{"compound": "clean MgO(100)", "system": "surface Mg atom (bonded to 5 O, and to F of the adsorbate; level with the adsorbate-free surface's top heavy atom; one of 4 alike) beside intact adsorbed SiF4, adsorbate coverage of 0.71 per nm²", "method": "r²SCAN ΔSCF on r²SCAN+rVV10 geometries", "remark": "its lab check passed, but had no case like this; its calibration, in a metal, may not carry over", "Mg 2p3/2 binding energy (referenced to the vacuum level of the adsorbate-free surface, calibrated to one measured line) [eV]": 54.10}
{"compound": "bare, unpassivated NiSi(010) (space group No. 62, Pnma setting, b shortest)", "system": "Mg atom (bonded to 5 C, and to 2 Ni and Si of the surface) of intact adsorbed MgCp2, adsorbate coverage of 0.89 per nm²", "method": "RPBE ΔSCF on r²SCAN+rVV10 geometries", "remark": "its lab check passed, but had no case like this; the thin slab distorts; the surface is metastable, as it has a lower form; partly dissociated, with a bond stretched by over 18%; its calibration, in a metal, may not carry over; at best metastable, as a reacted form is lower", "Mg 2p3/2 XPS peak position on a Fermi-referenced binding-energy scale calibrated with one measured line [eV]": 50.43}
{"compound": "(0001) face of beta-Si₃N₄ bearing 6.0 NH₂ and 6.0 NH species per square nanometre", "system": "Mg atom (in C5H5Mg; bonded to 2 C, and to 3 N of the surface) of the adsorbed product of the step N-H* + MgCp2 → N-Mg(C5H5)* + CpH, adsorbate coverage of 0.67 per nm²", "method": "PBEsol ΔSCF on r²SCAN+rVV10 geometries", "remark": "its lab check passed, but had no case like this; its calibration, in a metal, may not carry over; the product may have lower forms", "Mg 2p3/2 binding energy (referenced to the vacuum level of the adsorbate-free surface, calibrated to one measured line) [eV]": 53.79}